DFT results

Within r2SCANh, TiPbBa2O6 in Fm-3m is found to have a magnetization M of 0.0 μ_B/atom.

Within r²SCAN, TiScGdB6 in P6mm is found to have an enthalpy of formation of -0.8 eV per atom.

Ag2KSbS4 in I222 was studied in r2SCAN+rVV10, where its enthalpy of formation equals -0.5 eV per atom.

Au2Sr2BaAs2 in Immm was studied in GGA-PBE, where its magnetization M equals 0.0 μ_B/atom.

orthorhombic perovskite bismuth indate in Pna2_1 was studied in r²SCAN, where its bulk modulus B0 equals 105 GPa.

Within r²SCAN, MnNi2Ge in Pmma is found to have a largest atomic magnetic moment of 3.65 μ_B, a magnetisation μ0M of 1.13 T, a magnitude of the spin polarisation of the Fermi-level density of states of 10 % and a FM stabilisation energy against the most favourable competing order of 78 meV per magnetic atom.

RhSc8 in P-62m was studied in GGA-PBE, where its volume per atom equals 23 Å^3/atom.

AlLuRbF7 in Cmcm was studied in r²SCAN, where its mass per unit volume equals 5.07 g/cm^3, its formation energy ΔEcp relative to the most competing phases equals 105 meV atom⁻¹ and its crystal binding energy relative to isolated atoms equals 5.33 eV per atom.